First-principles data

Task: estimate the r2SCAN result for NiAl in Pm-3m, no. 221 (stretched along [110], otherwise unconstrained) (remark: past the first instability in r2SCAN).
Answer: length of the most stretched Ni–Al bond at 10% tensile strain 2.608 angstrom, length of the most stretched Ni–Al bond at 12.5% tensile strain 2.646 angstrom, length of the most stretched Ni–Al bond at 15% tensile strain 2.685 angstrom, length of the most stretched Ni–Al bond at 17.5% tensile strain 2.725 angstrom, length of the most stretched Ni–Al bond at 20% tensile strain 2.767 angstrom and length of the most stretched Ni–Al bond at 22.5% tensile strain 2.809 angstrom